Within r2SCAN+rVV10, ferroelectric orthorhombic (Pca2_1) ZrO₂ with 1.56% uncompensated oxygen vacancies (per O site) ((001) epilayer, biaxial strain ε∥ = 0%, cell contents Zr₃₂O₆₃) (remark: not checked against measurements) is found to have a lattice constant a of 5.270 Å, a b lattice parameter of 5.061 Å and a cell parameter c of 5.074 Å.

Within r2SCAN on HSE06 geometries, Cu on Si's site in diamond cubic Si (Fd-3m) (charge -2, spin 1/2, about Cs symmetry, nucleus: Si with 1 Cu at 2.27 Å and 3 Si at 2.33 to 2.37 Å, 3.61 Å from the atom with the most spin, mean of 2 alike) (remark: the isotropic part lacks core polarization) is found to have a ²⁹Si isotropic hyperfine coupling constant of -46.0 MHz and an axial spin-dipolar term b of the ²⁹Si A-tensor (A∥ = a_iso + 2b) of -7.26 MHz.

A gain peak (mostly the umbrella of CH3 bonded to Si) in the infrared difference spectrum (after less before, reacting groups only, field normal to the surface, 20 cm-1 line width) of the step O-H* + SiMe3(NMe2) → O-SiMe3* + HNMe2 on hydroxylated (1̄11)-oriented monoclinic HfO₂ surface with 2.3 × 10¹⁴ terminal and 2.3 × 10¹⁴ bridging OH per cm² (1.3 nm² per periodic cell) was studied in r2SCAN+rVV10 (remark: not checked against measurements; the product may have lower forms), where its infrared intensity per cell of a single line as high as the gain peak equals 12 km/mol.

Within HSE06-D3(BJ)//r2SCAN+rVV10, the reaction [C2H3O2]* + Ru(tmm)(CO)3 → [C2H3O2]Ru(tmm)(CO)2* + CO (Ru(tmm)(CO)3 = tricarbonyl(trimethylenemethane)ruthenium) at a full inhibitor layer of acetic acid (bound by AcOH + OH* → C2H3O2* + H2O; 5.6 per nm²), less one molecule per cell, on OH-covered Cu₂O(100) (5.6 bridging OH per nm²), a model for native Cu oxide (in-plane cell area 1.43 nm²) (remark: not checked against measurements) is found to have a final-state energy with products adsorbed, relative to reactants at infinite separation of 0.90 eV and a ΔE, separated reactants → separated products of 1.01 eV.